| Compound | Space group | Case | Functional | Result |
|---|---|---|---|---|
| ordered Sc0.625Ga0.375N | Pmmm | - | DFT-PBEsol | lowest zone-center optical phonon frequency (negative if imaginary) 67.13 cm-1 |
| BaAu2Ga | R-3m | - | DFT-PBEsol | lowest zone-center optical phonon frequency (negative if imaginary) 61.62 cm-1; phonon-limited in-plane resistivity ρ_ab at 300 K 18.89 μΩ·cm; c-axis resistivity due to electron-phonon scattering at 300 K 133.7 μΩ·cm; electron-phonon mass enhancement parameter λ 0.718; electron mean free path at 300 K 5.523 nm |
| OsO4 | I-42m | at 6 GPa | PET-OMat-S+D3(BJ) (machine-learned potential) | lowest zone-center optical phonon frequency (negative if imaginary) 165.9 cm-1 |
| FrInTe2 | P63/mmc | - | DFT-HSE06 | lowest zone-center optical phonon frequency (negative if imaginary) 23.39 cm-1 |
| Sc2MoAl2Ga | C2/m | +1.8% shear strain between [010] and [100] | PET-OMAD-S (machine-learned potential) | lowest zone-center optical phonon frequency (negative if imaginary) 99.71 cm-1 |
| rhombohedral graphite (C) | - | - | r2SCAN+rVV10 | lowest zone-center optical phonon frequency (negative if imaginary) 881.8 cm-1 |
| Ba2Au3Ga | Pmm2 | - | DFT-PBEsol | lowest zone-center optical phonon frequency (negative if imaginary) 48.23 cm-1 |
| ordered Cs0.5K0.5CdAs | P-3m1 | - | DFT-r2SCAN | lowest zone-center optical phonon frequency (negative if imaginary) 39.00 cm-1 |